First-principles data

According to rev-vdW-DF2//r2SCAN+rVV10, the reaction Hf(MeCp)2Me(OMe) → C14H19HfO* + H* (by C-H scission; Hf(MeCp)2Me(OMe) = methoxo(methyl)bis(methylcyclopentadienyl)hafnium) at a full inhibitor layer of acetic acid (bound by AcOH → C2H3O2* + ½ H2; 7.6 per nm²), less one molecule per cell, on clean ruthenium (0001) surface (1.57 nm² of surface per supercell) (remark: not checked against measurements) has a transition-state energy referenced to the reactants at infinite separation of 1.57 eV, an activation barrier from the adsorbed state of 2.08 eV and an inhibitor-induced shift in transition-state energy (inhibited minus uninhibited surface, each at its best site) of 3.29 eV.
At the rev-vdW-DF2//r2SCAN+rVV10 level, the reaction O-H* + AlMe2(OiPr) → O-AlMe(OiPr)* + CH4 (AlMe2(OiPr) = isopropoxodimethylaluminium) at a full inhibitor layer of acetic acid (bound by AcOH + OH* → C2H3O2* + H2O; 3.4 per nm²), less one molecule per cell, on a-SiO2 (4.1 OH/nm²) (1.45 nm² of surface per supercell) (remark: not checked against measurements; one patch of a glass that a learned potential made; the slab has a lower form) shows a transition-state energy referenced to the reactants at infinite separation of -0.44 eV, an activation barrier from the adsorbed state of 0.81 eV, an inhibitor-induced shift in transition-state energy (inhibited minus uninhibited surface, each at its best site) of 0.58 eV, an energy change of reaction from isolated reactants to adsorbed products of -2.15 eV and a reaction energy from the separated reactants to the separated products of -2.38 eV.
According to rev-vdW-DF2//r2SCAN+rVV10, the reaction [C2H2N3]* + Mo(CO)6 → [C2H2N3]Mo(CO)5* + CO at a full inhibitor layer of 1,2,4-triazole (bound by triazole + OH* → C2H2N3* + H2O; 2.7 per nm²) on a-Al2O3 (7.2 OH/nm²) (1.11 nm² of surface per supercell) (remark: not checked against measurements; an unconfirmed saddle; one patch of a glass that a learned potential made; the slab has a lower form) has a transition-state energy referenced to the reactants at infinite separation of 0.99 eV and an activation barrier from the adsorbed state of 1.63 eV.
According to r2SCAN+rVV10, the reaction [C5H14NSi]* + Hf(NMe2)4 → NMe2* + [C5H14NSi]Hf(NMe2)3* (Hf(NMe2)4 = tetrakis(dimethylamido)hafnium) at a full inhibitor layer of (dimethylamino)trimethylsilane (bound by SiMe3(NMe2) → SiC5H14N* + ½ H2; 2.0 per nm²) on clean tungsten (110) surface (1.48 nm² of surface per supercell) (remark: not checked against measurements) has a transition-state energy referenced to the reactants at infinite separation of 1.69 eV, an activation barrier from the adsorbed state of 2.38 eV and an energy change of reaction from isolated reactants to adsorbed products of 0.25 eV.
At the r2SCAN+rVV10 level, the reaction MoO2Cl2 → MoO2Cl* + Cl* at a full inhibitor layer of acetylacetone (enol) (bound by Hacac + OH* → C5H7O2* + H2O; 3.3 per nm²) on a-HfO2 (6.7 OH/nm²) (1.19 nm² of surface per supercell) (remark: not checked against measurements; from a constrained structure, not a true saddle; one patch of a glass that a learned potential made; the top may be a constrained point on the way into the layer) shows a transition-state energy referenced to the reactants at infinite separation of 0.10 eV and an inhibitor-induced shift in transition-state energy (inhibited minus uninhibited surface, each at its best site) of 1.84 eV.
According to r2SCAN+rVV10, the reaction Si-O + H2O → Si-OH + H-O of one molecule with one Si-O bond in organosilicate glass (SiCOH) with CH2 as a quarter of its bridges (modelled as Si32C16O48H32) (mean over 3 typical bonds) (remark: barely checked against measurements; the glass is a bond-switching model; probably about 0.2 eV too low, to judge by coupled cluster on molecules) has a relative TS energy ΔETS (w.r.t. the gas-phase reactant and guest-free glass) of 1.41 eV and an Ea (from the molecule's lowest state next to the bond) of 1.93 eV.
According to HSE06-D3(BJ)//r2SCAN+rVV10, the reaction Si-H* + MoO2Cl2 → Si-MoO2Cl* + HCl at a full inhibitor layer of butylphosphonic acid (bound by BuPO3H2 + H* → PC4H10O3* + H2; 5.1 per nm²) on H-capped silicon (100)-(2×1) surface, one H on each atom of the dimers (1.18 nm² of surface per supercell) (remark: not checked against measurements; from a constrained structure, not a true saddle; other bonds change too) has a transition-state energy referenced to the reactants at infinite separation of 3.90 eV, an activation barrier from the adsorbed state of 4.29 eV and an inhibitor-induced shift in transition-state energy (inhibited minus uninhibited surface, each at its best site) of 3.47 eV.
According to r2SCAN+rVV10, the reaction [C4H10O3P]* + HfCl4 → Cl* + [C4H10O3P]HfCl3* at a full inhibitor layer of butylphosphonic acid (bound by BuPO3H2 → PC4H10O3* + ½ H2; 5.4 per nm²) on bare Cu(111) (1.48 nm² cell) (remark: not checked against measurements; a higher saddle may lie on the way; an inhibitor lifts off the surface, over an unknown barrier; includes a rearrangement of the surface; the top may be a constrained point on the way into the layer) has a transition-state energy referenced to the reactants at infinite separation of 0.43 eV.